| crystal | space group | case | theory | remark | dissociative adsorption barrier of gas-phase CO (RPBE) [eV] | ΔE‡(CO* dissociation, RPBE) [eV] | CO dissociation TS energy (RPBE) [eV] | RPBE energy of CO fragments coadsorbed on neighboring sites [eV] |
|---|---|---|---|---|---|---|---|---|
| InNi4Tm | F-43m | (100) surface plane | RPBE | on (100), nearest to Ni | 0.17 | 1.82 | 0.17 | -0.94 |
| Ni4TmZn | F-43m | (111) surface plane | RPBE | on the Ni side of (111), next to Ni and Tm | 1.04 | 2.98 | 1.04 | -0.42 |
| trinickel boride (Ni3B) | Pnma | (010) surface plane | RPBE | on (010), C next to B and Ni, O to Ni | 0.89 | 2.55 | 0.89 | 0.08 |